Computed values

compound & space group & system & theory & remark & result \\
\hline
Ru2PtCuAl2(110) slab & P4/mmm & 4.3 Å thick layer & PBEsol+DMFT & - & largest lasting moment of a d shell in the paramagnet 0.267 μB; largest instantaneous moment of a d shell 1.562 μB; mass enhancement of the quasiparticles 1.260 \\
Mg7NiO8 & P4/mmm & In replacing Mg (InMg) (site 3 of 4), 1/28 substitution & EV93 & - & calculated gap between filled and empty levels 0.000 eV \\
MgZn2Cd3S2Se4 & Cm & - & HSE06 & - & volume 25.3 Å³/atom \\
Bi2Si3O9 & P6_3/m & - & HSE06 & doubtful: it includes the strain energy of another functional's geometry & energy of formation -2.37 eV/atom \\